Simulation summary

compound	symmetry	system	method	remark	result
tetragonal ordered Hg<sub>0.8</sub>Zn<sub>0.2</sub>S	I-4m2	(100)-oriented surface, 8.1 Å slab	SOGGA	-	CBM depth below vacuum 4.61 eV
orthorhombic MnBiS<sub>2</sub>Cl	Pnma	neutral vacancy on the chlorine sublattice, 40-atom supercell	r2SCAN+rVV10	not the ground state; doubtful: the moment doesn't fit the electron count, so bands are partly filled on this k-mesh	total magnetization of the cell 39.45 Bohr magnetons; maximum site-projected spin moment 4.527 Bohr magnetons
SrCa3Pt	Pm-3m	-	rev-vdW-DF2	-	bulk modulus B 28 GPa
tetragonal Al<sub>2</sub>BP<sub>2</sub>As	I-4m2	(100)-oriented surface, 9.1 Å slab	DFT (LDA)	-	work function 5.14 eV